Simulation summary

## orthorhombic indium gallium aluminum arsenide InGaAlAs3 in Imm2, orthorhombic
PBEsol results
hole eff. mass (directional harmonic avg.): 0.085 m0

## MgZn4S3Se2 in R3m
vdW-DF-cx results
hole eff. mass (directional harmonic avg.): 0.368 m0
Voigt–Reuss–Hill shear modulus: 23.44 GPa
Hill-averaged Young's modulus: 62.50 GPa
C11: 100.6 GPa
C12: 50.62 GPa

## monoclinic ordered Mg0.5Zn0.5O in C2/m, monoclinic, -3.6% uniaxial strain along [100], other dimensions held
PBEsol results
remark: doubtful
hole eff. mass (directional harmonic avg.): 0.922 m0

## cubic sodium strontium yttrium selenide Na3SrYSe4 in P-43m, cubic, on the lattice of Na3CaYSe4
r²SCAN results
hole eff. mass (directional harmonic avg.): 1.216 m0

## tetragonal CaZrO2Se in P4/mmm, tetragonal
PBE results
remark: doubtful
hole eff. mass (directional harmonic avg.): 1.675 m0

## monoclinic ordered Ge0.1875Si0.8125 in Cm, monoclinic, +2% uniaxial strain along [100]
AM05 results
hole eff. mass (directional harmonic avg.): 0.173 m0

## cadmium dibromide, 2D sheet
PBE+D3(BJ) results
remark: doubtful
hole eff. mass (directional harmonic avg.): 1.669 m0

## rhombohedral ordered Ba0.5Sr0.5FCl in R-3m, rhombohedral
PBEsol results
remark: doubtful
hole eff. mass (directional harmonic avg.): 4.481 m0

## monoclinic lithium gold iodide LiAuI4 in P2_1/c, monoclinic, +1.5% biaxial strain in the (001) plane, other dimensions held
PBE+D3(BJ) results
remark: doubtful
hole eff. mass (directional harmonic avg.): 1.083 m0

## tetragonal ordered Cd0.2Mg0.8O in I-4m2, tetragonal, -2.4% biaxial strain in the (001) plane, other dimensions held
SCAN results
remark: doubtful
hole eff. mass (directional harmonic avg.): 1.641 m0

## rhombohedral magnesium lead zinc sulfide MgPbZn4S6 in R3m, rhombohedral
PBEsol results
hole eff. mass (directional harmonic avg.): 1.490 m0

## rhombohedral lithium titanium molybdenum oxide Li2TiMoO6 in R3, rhombohedral, +3% biaxial strain in the (11-20) plane
PBEsol results
remark: doubtful
hole eff. mass (directional harmonic avg.): 2.215 m0

## Sn4Se3Te in P4mm, on the lattice of Pb4Se3Te
r²SCAN results
remark: doubtful: the gap is so narrow that the bands may be inverted
hole eff. mass (directional harmonic avg.): 0.140 m0

## perovskite magnesium metagermanate in Pnma, orthorhombic, -1.5% uniaxial strain along [001]
PBE+D3 results
hole eff. mass (directional harmonic avg.): 1.203 m0
total energy per atom referenced to zero strain: 1.790 meV atom⁻¹
applied uniaxial stress (σ > 0 for tension): -4.048 GPa

## monoclinic ordered Cd0.25Zn0.75Te in Cm, monoclinic, at 12 GPa
PBE+D3(BJ) results
hole eff. mass (directional harmonic avg.): 0.205 m0

## monoclinic ordered Sn0.125Si0.875C in Cm, monoclinic, -3% uniaxial strain along [001]
LDA results
hole eff. mass (directional harmonic avg.): 2.125 m0

## orthorhombic ordered PbTi0.5Hf0.5O3 in Amm2, orthorhombic
r²SCAN results
hole eff. mass (directional harmonic avg.): 0.577 m0

## tetragonal sodium silver selenide NaAgSe in P4/nmm, tetragonal
revPBE results
remark: doubtful: the gap is so narrow that the bands may be inverted
hole eff. mass (directional harmonic avg.): 0.157 m0

## hexagonal Be2YN2Cl in P-6m2, hexagonal, +1.6% biaxial strain in the (0001) plane, other dimensions held
LDA results
remark: doubtful
hole eff. mass (directional harmonic avg.): 1.356 m0

## GeSi2O6 in C2/c
PBEsol results
hole eff. mass (directional harmonic avg.): 2.287 m0

## GeSi2N4 in Pm, -1.2% biaxial strain in the (001) plane
GFN1-xTB (tight binding) results
hole eff. mass (directional harmonic avg.): 2.108 m0
total energy per atom referenced to zero strain: 2.940 meV atom⁻¹
mean biaxial stress (tension positive): -3.349 GPa

## 51R-carborundum, +1.5% biaxial strain in the (0001) plane
PBEsol results
hole eff. mass (directional harmonic avg.): 0.519 m0
total energy per atom referenced to zero strain: 8.310 meV atom⁻¹
mean biaxial stress (tension positive): 8.403 GPa
experiment: unstrained SiC (alpha, wurtzite, P63mc): hole mass 1 m_e (300 K)

## orthorhombic ordered In0.75Al0.25P in Amm2, orthorhombic, +1% uniaxial strain along [010]
PBE results
hole eff. mass (directional harmonic avg.): 0.174 m0
total energy per atom referenced to zero strain: 0.695 meV atom⁻¹
applied uniaxial stress (σ > 0 for tension): 0.902 GPa

## CdS in P3m1
PBEsol results
hole eff. mass (directional harmonic avg.): 0.285 m0
experiment: CdS (P63mc): hole mass 0.8 m_e (density-of-states)